Compound & Space group & Case & Theory & Remark & Result \\
\hline
PtAl & P2$_{1}$3, no. 198 & one excess Al atom, on a Pt site, having kicked out the Pt atom & PBEsol + dilute-defect thermodynamics & not checked against measurements; a host atom left its site as it relaxed; may not be converged with the cell's size & effective energy of formation of the defect at low temperature, stoichiometric crystal 4.79 eV \\
Pca2_1 ZrO$_{2}$ (001) slab in vacuum (6 cation layers) & - & polar axis along c, 1×2 supercell, positive face with 2 added OH⁻ and negative face with 2 added H⁺, 1 substitutional Al on Zr and 1 substitutional F on O per 53 Å² cell, dopants in the outermost cation plane on the negative side & r²SCAN on r²SCAN+rVV10 geometries & not checked against measurements & ΔE$_{sol}$ per Al dopant, α-Al2O3 + HF → m-ZrO$_{2}$ + H$_{2}$O -1.386 eV per Al \\
O vacancy decorated with SH near the interface of amorphous SiO$_{2}$ on amorphous InGaZnO$_{4}$ & - & in the amorphous InGaZnO$_{4}$, 1.3 Å away from interface 1 & HSE06 & one site in one model; one charge is only metastable; the glass itself may hold the carrier; the passivant doesn't stay bonded at the defect; includes a wider rearrangement of the stack; an unsure charge correction; this method missed its lab check & (+5/+4) charge transition level above the VBM of amorphous InGaZnO$_{4}$ 3.05 eV \\
gaseous Fe(C4H6)(CO)3 & - & name: (butadiene)tricarbonyliron & binary-encounter-Bethe (BEB) theory on G0W0 levels//ωB97X-D3(BJ) & not checked against measurements & electron-impact TICS at 70 eV 22.7 Å²; electron-impact TICS at 100 eV 23.0 Å²; electron-impact TICS at 200 eV 19.5 Å²; electron-impact TICS at 500 eV 12.2 Å²; electron-impact TICS at 1000 eV 7.56 Å² \\
θ-alumina & - & H interstitial, charge -1, Cs symmetry, atom: the defect's H, with 2 Al as neighbours & r2SCAN & - & Al–H–Al bond angle 106 deg \\
gas-phase ion-pair formation e⁻ + CoH(chd) → CoH⁻ + chd⁺ + e⁻ & - & chd: 1,3-cyclohexadiene & CCSD(T)//ωB97X-D3(BJ) & not checked against measurements; spin-contaminated; a ground state's spin is unsure & thermochemical threshold at 0 K 9.59 eV \\
wurtzite GaN & P63mc & Be on Ga's site next to P on N's site, charge +1, C1 symmetry, local vibrational mode: the 3rd highest of 8, mainly a stretch of P-Be, in a phonon gap & RPBE at r²SCAN's lattice & its lab check passed, but had no case like this & harmonic vibrational frequency 515 1/cm \\
amorphous SiOCN with 11 at.% H (Si$_{40}$O$_{40}$N$_{18}$C$_{10}$H$_{14}$ model) & - & reaction Si-O + CH3OH → Si-OCH3 + H-O of one molecule with one Si-O bond, one representative site, d(Si–O) = 1.6 Å, ∠Si–O–Si = 120°, attacked Si bound to 3 O + 1 C, leaving O to 2 Si & PBE0-D3(BJ) on r²SCAN+rVV10 geometries & the same calculation in r2SCAN+rVV10 missed its lab check on reaction energies; the glass is a bond-switching model; other bonds change too; the attacked bond doesn't fully break & Δ$_{r}$E relative to the infinitely separated molecule and glass, negative if exoergic 1.71 eV \\
α-cristobalite SiO2(101) with 4.9 single silanols per nm² & - & band of the Hf-O stretch of OH bonded to Hf (mixed with the motion of the slab's own bonds; the higher in wavenumber of 2 such; one mode per cell) at the reacting site after the step Hf-O-H* + SiH(NMe2)3 → Hf-O-SiH(NMe2)2* + HNMe2 (earlier: HfCl4 binds at O-H and loses Cl as HCl, then H2O replaces the grafted group's Cl with OH, releasing HCl (three times)), 1.6 nm² cell & PBEsol & not checked against measurements; the product may have lower forms; less sure, as it couples to atoms that were held & infrared intensity per cell for polarization perpendicular to the surface 19 km/mol \\
amorphous 2:3:1 indium-gallium-zinc oxide & - & O atom (bonded to 2 In and 1 Ga; 3.96 Å from the defect) at an O vacancy holding one H (charge +1; as H on metal; the missing O was bonded to 1 In and 2 Ga; nearest metals Ga at 1.8 Å, In at 1.9 Å, Ga at 2.8 Å, Ga at 3.3 Å and Ga at 3.4 Å) & r2SCAN & not checked against measurements; a learned potential made the glass; without the cell's charged background, about 0.2 eV higher per unit of positive charge; with the core hole its sign may differ & O 1s binding energy shift in the initial-state approximation, relative to the O mean in the pristine film -0.17 eV; initial-state O 1s core-level shift (CLS) from the same atom's binding energy in the pristine structure -0.14 eV \\
amorphous In-Zn oxide (In:Zn = 1:1) & - & interstitial H (charge 0; as H on metal; nearest metals Zn at 1.8 Å, Zn at 1.8 Å, In at 3.6 Å, In at 3.6 Å and Zn at 3.6 Å) & HSE06 & not checked against measurements; a learned potential made the glass & energy relative to the mean of the two neighbouring charge states, positive if this form is never stable, counting only the hydride at -1 2.04 eV \\
a shorted capacitor of polar (Pca21) Hf0.5Zr0.5O2 (001) between Ti-ended TiN(111) electrodes & - & 8 cation planes thick, ordered alloy, rock-salt TiN strained to fit the film, abrupt single-domain model, polarization counted from cubic fluorite, with Mo in place of the metal of the electrode's first plane at its top interface, at the top electrode & PBEsol on r²SCAN+rVV10 geometries & the same calculation in r2SCAN+rVV10 missed its lab check; includes any change in the interface's bonding & n-type Schottky barrier for P away from the electrode relative to P toward it -0.54 eV \\